DFT results

| Crystal | System | Functional | Remark | Binding energy of the Ir 4f7/2 photoemission line (zero at the Fermi level, calibrated using one measured line) [eV] | XPS chemical shift of Ir 4f7/2 from the substrate component [eV] | Ir 4f7/2 initial-state shift vs. the substrate line [eV] | ΔBE_final(Ir 4f7/2) vs. substrate peak [eV] |
|---|---|---|---|---|---|---|---|
| pristine iridium (111) substrate | surface Ir atom (bonded to 9 Ir, and to Al of the adsorbate; level with the adsorbate-free surface's top heavy atom) beside intact adsorbed AlMeCl2, θ = 0.98 nm⁻² | r²SCAN ΔSCF on r²SCAN+rVV10 geometries | its lab check passed, but had no case like this | 60.30 | -0.51 | -0.62 | 0.11 |